Computed values

4H-silicon carbide, silicon-site cadmium (Cd(Si)), lowest-energy configuration for each charge state by DD-r2SCAN (remark: not checked against measurements) -> minimum principal component of the elastic dipole tensor, charge state -2, Fermi level at the valence band maximum (positive for expansion) 14.4 eV, median eigenvalue of Pij for q = -2 and EF = Ev (positive = lattice expansion) 14.4 eV, maximum principal elastic dipole, charge -2, EF − E_VBM = 0 (positive for expansion) 23.1 eV
m-hafnium oxide, hafnium-site yttrium (Y(Hf)), lowest-energy configuration for each charge state by HSE06 (remark: not checked against measurements) -> minimum principal component of the elastic dipole tensor, charge state -1, Fermi level at the valence band maximum (positive for expansion) 6.2 eV, median eigenvalue of Pij for q = -1 and EF = Ev (positive = lattice expansion) 8.9 eV, maximum principal elastic dipole, charge -1, EF − E_VBM = 0 (positive for expansion) 13.2 eV
Rh [Fm-3m], Co on Rh's site next to a vacancy of Rh, in the lowest form on its migration path by PBEsol (remark: this method missed its lab check) -> lowest principal value of the force dipole tensor (positive when it dilates the crystal) -13.9 eV, second-largest principal component of the elastic dipole tensor (positive if the defect expands the lattice) -13.4 eV, maximum eigenvalue of the elastic dipole tensor Pij (positive = expansive) -12.2 eV
beta-silicon nitride, interstitial silver atom (Ag(i)), lowest-energy configuration for each charge state by r2SCAN (remark: not checked against measurements) -> minimum principal component of the elastic dipole tensor, charge state +1, Fermi level at the valence band maximum (positive for expansion) 1.7 eV, median eigenvalue of Pij for q = +1 and EF = Ev (positive = lattice expansion) 8.8 eV, maximum principal elastic dipole, charge +1, EF − E_VBM = 0 (positive for expansion) 8.8 eV
zinc-blende SiGe, vacancy on the silicon sublattice (V(Si)), ordered alloy, lowest-energy configuration for each charge state by DD-r2SCAN (remark: the spin is unsure; not checked against measurements) -> lowest principal elastic dipole moment at charge 0 (positive sign: defect expands the lattice) -14.2 eV, middle principal value of the elastic dipole tensor Pij at q = 0 (positive = expands the crystal) -14.2 eV, P1 in the 0 charge state (elastic dipole principal values ordered P1 ≥ P2 ≥ P3, positive for dilatation of the crystal) 2.2 eV
GaN (gallium nitride), complex formed by nitrogen-site phosphorus and an interstitial hydrogen atom (P(N)–H(i)), lowest-energy configuration for each charge state by DD-r2SCAN (remark: not checked against measurements) -> minimum principal component of the elastic dipole tensor, charge state -1, Fermi level at the valence band maximum (positive for expansion) 21.2 eV, median eigenvalue of Pij for q = -1 and EF = Ev (positive = lattice expansion) 21.5 eV, maximum principal elastic dipole, charge -1, EF − E_VBM = 0 (positive for expansion) 28.3 eV
wurtzite beryllium oxide, interstitial hydrogen atom (H(i)), lowest-energy configuration for each charge state by HSE06 (remark: not checked against measurements) -> minimum principal component of the elastic dipole tensor, charge state -1, Fermi level at the valence band maximum (positive for expansion) 8.4 eV, median eigenvalue of Pij for q = -1 and EF = Ev (positive = lattice expansion) 10.0 eV, maximum principal elastic dipole, charge -1, EF − E_VBM = 0 (positive for expansion) 10.0 eV
fluorite-type cobalt disilicide, complex formed by cobalt-site titanium and a vacancy on the cobalt sublattice (Ti(Co)–V(Co)), in the lowest-energy configuration along its migration path by RPBE (remark: not checked against measurements) -> lowest principal value of the force dipole tensor (positive when it dilates the crystal) 2.8 eV, second-largest principal component of the elastic dipole tensor (positive if the defect expands the lattice) 4.7 eV, maximum eigenvalue of the elastic dipole tensor Pij (positive = expansive) 5.2 eV
InGaZnO4 (IGZO) [P2/m], zinc-on-indium antisite (Zn(In)), ordered cation distribution, stable (not metastable) configuration for each charge state by r2SCAN (remark: the supercell may bias an open shell's anisotropy; not checked against measurements) -> lowest principal elastic dipole moment at charge 0 (positive sign: defect expands the lattice) -7.6 eV, middle principal value of the elastic dipole tensor Pij at q = 0 (positive = expands the crystal) -7.5 eV, P1 in the 0 charge state (elastic dipole principal values ordered P1 ≥ P2 ≥ P3, positive for dilatation of the crystal) -4.5 eV
θ-Al2O3 [C2/m], Cl on O's site next to a vacancy of O, in the lowest form on its migration path by r2SCAN (remark: not checked against measurements) -> minimum principal component of the elastic dipole tensor, charge state +3, Fermi level at the valence band maximum (positive for expansion) 5.7 eV, median eigenvalue of Pij for q = +3 and EF = Ev (positive = lattice expansion) 12.8 eV, maximum principal elastic dipole, charge +3, EF − E_VBM = 0 (positive for expansion) 29.8 eV
beta-Ga2O3 [C2/m], interstitial O next to interstitial O, in its lowest form at each charge by DD-r2SCAN (remark: not checked against measurements) -> minimum principal component of the elastic dipole tensor, charge state +2, Fermi level at the valence band maximum (positive for expansion) 13.1 eV, median eigenvalue of Pij for q = +2 and EF = Ev (positive = lattice expansion) 18.1 eV, maximum principal elastic dipole, charge +2, EF − E_VBM = 0 (positive for expansion) 27.1 eV
HfSiO4 (hafnium silicate) [I4_1/amd], complex formed by silicon-site phosphorus and a vacancy on the oxygen sublattice (P(Si)–V(O)), lowest-energy configuration for each charge state by DD-r2SCAN (remark: not checked against measurements) -> minimum principal component of the elastic dipole tensor, charge state -1, Fermi level at the valence band maximum (positive for expansion) 1.0 eV, median eigenvalue of Pij for q = -1 and EF = Ev (positive = lattice expansion) 1.3 eV, maximum principal elastic dipole, charge -1, EF − E_VBM = 0 (positive for expansion) 4.1 eV
m-zirconia, interstitial carbon atom (C(i)), in the lowest-energy configuration along its migration path by r2SCAN (remark: a rival form or path lies close; not checked against measurements) -> minimum principal component of the elastic dipole tensor, charge state +4, Fermi level at the valence band maximum (positive for expansion) 9.9 eV, median eigenvalue of Pij for q = +4 and EF = Ev (positive = lattice expansion) 12.7 eV, maximum principal elastic dipole, charge +4, EF − E_VBM = 0 (positive for expansion) 25.3 eV
L12 scandium trialuminide [Pm-3m], aluminum-site tungsten (W(Al)) by r2SCAN (remark: not checked against measurements) -> lowest principal value of the force dipole tensor (positive when it dilates the crystal) -0.3 eV, second-largest principal component of the elastic dipole tensor (positive if the defect expands the lattice) -0.3 eV, maximum eigenvalue of the elastic dipole tensor Pij (positive = expansive) 4.8 eV
diamond cubic Si [Fd-3m], N on Si's site next to interstitial H, in its lowest form at each charge by r2SCAN -> lowest principal elastic dipole moment at charge 0 (positive sign: defect expands the lattice) -16.1 eV, middle principal value of the elastic dipole tensor Pij at q = 0 (positive = expands the crystal) -16.1 eV, P1 in the 0 charge state (elastic dipole principal values ordered P1 ≥ P2 ≥ P3, positive for dilatation of the crystal) 7.6 eV
AlN (aluminum nitride), vacancy on the nitrogen sublattice (V(N)), lowest-energy configuration for each charge state by DD-r2SCAN (remark: not checked against measurements) -> lowest principal elastic dipole moment at charge 0 (positive sign: defect expands the lattice) -3.8 eV, middle principal value of the elastic dipole tensor Pij at q = 0 (positive = expands the crystal) -2.4 eV, P1 in the 0 charge state (elastic dipole principal values ordered P1 ≥ P2 ≥ P3, positive for dilatation of the crystal) 5.3 eV
HfZrO4 (HZO) [Pc], complex formed by zirconium-site aluminum and oxygen-site nitrogen (Al(Zr)–N(O)), ordered alloy, lowest-energy configuration for each charge state by r2SCAN (remark: the supercell may bias an open shell's anisotropy; not checked against measurements) -> minimum principal component of the elastic dipole tensor, charge state -1, Fermi level at the valence band maximum (positive for expansion) -5.8 eV, median eigenvalue of Pij for q = -1 and EF = Ev (positive = lattice expansion) -3.7 eV, maximum principal elastic dipole, charge -1, EF − E_VBM = 0 (positive for expansion) 4.1 eV
MgO (magnesium oxide), magnesium-site gold (Au(Mg)), lowest-energy configuration for each charge state by DD-r2SCAN (remark: the supercell may bias an open shell's anisotropy; not checked against measurements) -> lowest principal elastic dipole moment at charge 0 (positive sign: defect expands the lattice) 7.7 eV, middle principal value of the elastic dipole tensor Pij at q = 0 (positive = expands the crystal) 7.7 eV, P1 in the 0 charge state (elastic dipole principal values ordered P1 ≥ P2 ≥ P3, positive for dilatation of the crystal) 18.6 eV
rutile germanium dioxide, complex formed by germanium-site arsenic and a vacancy on the germanium sublattice (As(Ge)–V(Ge)), lowest-energy configuration for each charge state by HSE06 (remark: not checked against measurements) -> minimum principal component of the elastic dipole tensor, charge state -3, Fermi level at the valence band maximum (positive for expansion) 4.1 eV, median eigenvalue of Pij for q = -3 and EF = Ev (positive = lattice expansion) 8.5 eV, maximum principal elastic dipole, charge -3, EF − E_VBM = 0 (positive for expansion) 13.3 eV
Ru (ruthenium), substitutional manganese impurity (Mn(Ru)) by r2SCAN (remark: the same calculation in PBEsol missed its lab check) -> lowest principal value of the force dipole tensor (positive when it dilates the crystal) -1.2 eV, second-largest principal component of the elastic dipole tensor (positive if the defect expands the lattice) -1.2 eV, maximum eigenvalue of the elastic dipole tensor Pij (positive = expansive) 0.4 eV
cubic boron nitride, complex formed by boron-site silicon and a vacancy on the boron sublattice (Si(B)–V(B)), in the lowest-energy configuration along its migration path by HSE06 (remark: not checked against measurements) -> minimum principal component of the elastic dipole tensor, charge state -2, Fermi level at the valence band maximum (positive for expansion) 17.1 eV, median eigenvalue of Pij for q = -2 and EF = Ev (positive = lattice expansion) 24.3 eV, maximum principal elastic dipole, charge -2, EF − E_VBM = 0 (positive for expansion) 27.4 eV
anatase titanium dioxide, complex formed by titanium-site silicon and a vacancy on the titanium sublattice (Si(Ti)–V(Ti)), in the lowest-energy configuration along its migration path by PBEsol (remark: a rival form or path lies close; not checked against measurements) -> minimum principal component of the elastic dipole tensor, charge state -4, Fermi level at the valence band maximum (positive for expansion) -10.5 eV, median eigenvalue of Pij for q = -4 and EF = Ev (positive = lattice expansion) 3.1 eV, maximum principal elastic dipole, charge -4, EF − E_VBM = 0 (positive for expansion) 5.6 eV
TiN (titanium nitride), complex formed by titanium-site zirconium and a vacancy on the titanium sublattice (Zr(Ti)–V(Ti)), in the lowest-energy configuration along its migration path by PBEsol (remark: not checked against measurements) -> lowest principal value of the force dipole tensor (positive when it dilates the crystal) 4.0 eV, second-largest principal component of the elastic dipole tensor (positive if the defect expands the lattice) 4.7 eV, maximum eigenvalue of the elastic dipole tensor Pij (positive = expansive) 6.0 eV
hexagonal lanthanum oxide [P-3m1], interstitial argon atom (Ar(i)), in the lowest-energy configuration along its migration path by HSE06 (remark: a rival form or path lies close; not checked against measurements) -> lowest principal elastic dipole moment at charge 0 (positive sign: defect expands the lattice) 6.7 eV, middle principal value of the elastic dipole tensor Pij at q = 0 (positive = expands the crystal) 15.9 eV, P1 in the 0 charge state (elastic dipole principal values ordered P1 ≥ P2 ≥ P3, positive for dilatation of the crystal) 15.9 eV